Calculated properties

Mn2SSe in P3m1, (11-20) face, 4.0 Å film
functional: vdW-DF2
remark: not the ground state
net moment: 2.49 μB per atom

Si7C3Ge4 in R3m, neutral C vacancy (site 2 of 3), 42-atom cell
functional: GFN1-xTB (tight binding)
density of states within about 0.4 eV of the Fermi level: 0.310 states/eV per atom

zinc indium gallium oxide Zn3InGaO6 in R3m, fluorine substituting for oxygen (site 5 of 6), 5.56% F
functional: PBE+D3(BJ)
calculated widest gap near the Fermi level: 0.753 eV
calculated gap between filled and empty levels: 0.000 eV
measured: Zn3InGaO6 (amorphous): optical gap 2.95 eV (298 K, nominal target composition, film Zn content differs, Tauc plot)

alpha-Li3N, (10-10) face, 18.8 Å film
functional: DFT-PBE
remark: doubtful: the cell may not be fully relaxed
electron affinity: 1.81 eV

γ-CuTi, (110) face, 4.4 Å film
functional: DFT-PBE
density of states within about 0.2 eV of the Fermi level: 1.226 states/eV per atom

Sc3Al intermetallic, (111)-cut slab, about 10 Å thick, with Zr for the outermost Sc
functional: MS2
density of states within about 0.2 eV of the Fermi level: 1.237 states/eV per atom

4H-ZnS, (10-10) face, 16.7 Å film
functional: DFT-PBE
electron affinity: 4.02 eV
measured: ZnS (zincblende, F-43m): electron affinity 3.9 eV

hafnium nickel platinum germanide Hf2NiPtGe2 in P-4m2
functional: DFT-PBEsol
hole mass (harmonic mean over directions): 0.468 m_e

tin germanide Sn2Ge3 in Cm, antimony substituting for germanium (site 5 of 6), 5.56% Sb
functional: DFT-PBEsol
lattice constant a: 14.22 Å
lattice constant b: 4.304 Å
lattice constant c: 10.49 Å
mean distance from the doped site to its 4 nearest neighbours: 2.833 Å
change in volume per atom: 2.191 %

alpha-SnO in P4/nmm, sheet, 2 layers
functional: PBE+D3
electron affinity: 3.28 eV
measured: SnO (P4/nmm): electron affinity 3.8 eV (printed film about 4 nm thick, UPS)

MnFeNi2 in I-4m2
functional: PET-OMat-S (machine-learned potential)
lowest optical phonon at the zone centre (negative if imaginary): 204.8 cm⁻¹

TiZrSrBaO6 in Pmm2
functional: MACE-MPA-0 (machine-learned potential)
energy of formation: -3.31 eV per atom